Within HSE06, Ga$_{3}$P$_{2}$As [P3m1, No. 156] ((0001) biaxial strain, ε = +3%) is found to have a calculated band-gap energy of 1.52 eV.
HfTa$_{3}$Rh$_{4}$ [Cm, No. 8] was studied in PBEsol, where its v$_{L}$ (polycrystal) equals 4.576 km s⁻¹, its polycrystalline shear wave velocity equals 2.095 km s⁻¹ and its Θ$_{D}$ (elastic) equals 279.5 K.